Calculated properties

Task: estimate the r2SCAN result for MnFeAl2 (I4/mmm).
Answer: optical reflectivity R at 450 nm 50 %, optical reflectivity R at 550 nm 52 %, optical reflectivity R at 633 nm 54 % and optical reflectivity R at 650 nm 54 %